[GGA-PBEsol] Cd10S2Te3Se5 [Pm]: Cd5STe4–Cd5SSe4 mixing energy (Cm endmembers as reference) = 7.880 meV atom⁻¹